First-principles data

CdFeSc4O8 in F-43m, cubic by r2SCAN+U -> total magnetic moment per atom 0.00 μB per atom
Tl2AgFeF6 in P4/m, tetragonal by r2SCAN+U -> total magnetic moment per atom 0.00 μB per atom
K2LaIO6 in P-31c, trigonal by DFT (r2SCAN) -> total magnetic moment per atom 0.00 μB per atom
InI2 in P-3m1, trigonal by r2SCAN+rVV10 -> total magnetic moment per atom 0.00 μB per atom
Rb2Mg3GeP4 in C222, orthorhombic by r2SCAN+rVV10 -> total magnetic moment per atom 0.00 μB per atom
Li4VO4F in I-4 by DFT (r2SCAN) -> total magnetic moment per atom 0.00 μB per atom
delafossite AgCrO2 in R-3m by r2SCAN+U+rVV10 -> total magnetic moment per atom 0.00 μB per atom
Tb2WB6 in P6/mmm, hexagonal by DFT (PBE) (remark: 4f moments left out) -> total magnetic moment per atom 0.00 μB per atom